DFT results

| crystal | system | theory | mean polar off-site displacement of the anion sublattice from fluorite [Å] |
|---|---|---|---|
| ZrO₂:Mg (Pca2₁, 6.25% cation-site substitution, 3.12% of O sites vacant for charge balance) | (111) film, equibiaxial strain 0%, one SQS realization, cell contents Zr₃₀Mg₂O₆₂ | r2SCAN+rVV10 | 0.234 |